{"formula": "CSiTa3", "sg": "Cmcm", "xc": "DFT-r2SCAN", "electronic DOS in a window of about ±0.2 eV centered on the Fermi energy [states/eV per atom]": 0.402}
{"formula": "Cr2Ni3", "sg": "I4/mmm", "xc": "DFT-PBEsol", "electronic DOS in a window of about ±0.2 eV centered on the Fermi energy [states/eV per atom]": 1.255}
{"formula": "Cu2O (dicopper oxide)", "sg": "Imma", "case": "-0.5% biaxial strain in the (010) plane", "xc": "DFT-r2SCAN", "electronic DOS in a window of about ±0.2 eV centered on the Fermi energy [states/eV per atom]": 0.072, "ΔE vs. the undeformed cell [meV per atom]": 0.276, "mean biaxial stress (tension positive) [GPa]": -0.436}
{"formula": "Sr2Zn3Ga4Pb", "sg": "P-4m2", "case": "+0.8% uniaxial strain along [110]", "xc": "DFT-r2SCAN", "electronic DOS in a window of about ±0.2 eV centered on the Fermi energy [states/eV per atom]": 0.325, "ΔE vs. the undeformed cell [meV per atom]": 0.202, "uniaxial stress (tension positive) [GPa]": 0.623}
{"formula": "I6PbPd", "sg": "R-3m", "case": "+1.5% biaxial strain in the (0001) plane", "xc": "DFT-r2SCAN", "remark": "doubtful: the k-mesh, or the interpolation on it, may be too coarse", "electronic DOS in a window of about ±0.2 eV centered on the Fermi energy [states/eV per atom]": 0.411}
{"formula": "CuLi8", "sg": "I4/mmm", "case": "+2% biaxial strain in the (100) plane", "xc": "BEEF-vdW", "electronic DOS in a window of about ±0.2 eV centered on the Fermi energy [states/eV per atom]": 0.467}
{"formula": "Pd3Si4", "sg": "R-3m", "xc": "vdW-DF-cx", "electronic DOS in a window of about ±0.2 eV centered on the Fermi energy [states/eV per atom]": 0.325}
{"formula": "Ir2Mo5Ni", "sg": "P-4m2", "xc": "MS1", "electronic DOS in a window of about ±0.2 eV centered on the Fermi energy [states/eV per atom]": 0.972}
{"formula": "GaRhV6", "sg": "Pm-3", "xc": "MVS", "electronic DOS in a window of about ±0.2 eV centered on the Fermi energy [states/eV per atom]": 0.995}
{"formula": "NaCl-type gallium monotelluride", "case": "+1% uniaxial strain along [110], other dimensions held", "xc": "vdW-DF3-opt1", "electronic DOS in a window of about ±0.2 eV centered on the Fermi energy [states/eV per atom]": 0.413, "average electron speed at the Fermi level [10⁵ m/s]": 11.12}
{"formula": "AlAuGe2V4", "sg": "P-6m2", "xc": "DFT (LDA)", "electronic DOS in a window of about ±0.2 eV centered on the Fermi energy [states/eV per atom]": 1.004}
{"formula": "Ba2P3Pd2Pt2", "sg": "I-4m2", "case": "on the lattice of Ca2Pt2Pd2P3", "xc": "DFT-HSE06", "electronic DOS in a window of about ±0.2 eV centered on the Fermi energy [states/eV per atom]": 0.282}
{"formula": "InVW", "sg": "P3m1", "xc": "DFT-r2SCAN", "electronic DOS in a window of about ±0.2 eV centered on the Fermi energy [states/eV per atom]": 0.259, "average electron speed at the Fermi level [10⁵ m/s]": 4.958}
{"formula": "NbF4 (niobium(IV) fluoride)", "sg": "I4/mmm", "xc": "vdW-DF3-opt1", "electronic DOS in a window of about ±0.2 eV centered on the Fermi energy [states/eV per atom]": 0.660}
{"formula": "ZrAu3", "sg": "Pmmn", "case": "+1.5% biaxial strain in the (010) plane", "xc": "DFT-r2SCAN", "electronic DOS in a window of about ±0.2 eV centered on the Fermi energy [states/eV per atom]": 0.501, "ΔE vs. the undeformed cell [meV per atom]": 4.818, "mean biaxial stress (tension positive) [GPa]": 2.916}
{"formula": "Ni3Sb4", "sg": "C2/m", "case": "at 7.5 GPa", "xc": "DFT-PBEsol", "electronic DOS in a window of about ±0.2 eV centered on the Fermi energy [states/eV per atom]": 0.459}
{"formula": "AlCuNiPt", "sg": "Pmmm", "xc": "revTPSS", "electronic DOS in a window of about ±0.2 eV centered on the Fermi energy [states/eV per atom]": 0.267, "average electron speed at the Fermi level [10⁵ m/s]": 4.640}
{"formula": "ZrNi4Sb", "sg": "F-43m", "case": "+2.4% biaxial strain in the (001) plane", "xc": "SOGGA", "electronic DOS in a window of about ±0.2 eV centered on the Fermi energy [states/eV per atom]": 0.670, "degree of spin polarisation around EF [%]": -33.03, "largest atomic spin magnetic moment [μ_B]": 0.242}
{"formula": "Al4HgP4Te", "sg": "R3m", "xc": "DFT-PBEsol", "electronic DOS in a window of about ±0.2 eV centered on the Fermi energy [states/eV per atom]": 0.074}
{"formula": "Fe4ReV", "sg": "F-43m", "xc": "SCAN", "remark": "doubtful", "electronic DOS in a window of about ±0.2 eV centered on the Fermi energy [states/eV per atom]": 1.149, "degree of spin polarisation around EF [%]": -28.18, "largest atomic spin magnetic moment [μ_B]": 2.377}
{"formula": "AgFeS2 (silver iron disulfide)", "sg": "P63/mmc", "xc": "v2-sregTM", "remark": "doubtful", "electronic DOS in a window of about ±0.2 eV centered on the Fermi energy [states/eV per atom]": 0.882}
{"formula": "AlTe", "sg": "Fm-3m", "case": "on the lattice of InTe", "xc": "N12-SX", "electronic DOS in a window of about ±0.2 eV centered on the Fermi energy [states/eV per atom]": 0.462, "average electron speed at the Fermi level [10⁵ m/s]": 9.818}
{"formula": "Hf4RuRh", "sg": "P4/mmm", "xc": "MS-B86bl", "electronic DOS in a window of about ±0.2 eV centered on the Fermi energy [states/eV per atom]": 0.730}
{"formula": "GeMnSe4", "sg": "C2/m", "xc": "DFT-HSE06", "electronic DOS in a window of about ±0.2 eV centered on the Fermi energy [states/eV per atom]": 0.118, "degree of spin polarisation around EF [%]": 47.53, "largest atomic spin magnetic moment [μ_B]": 3.641}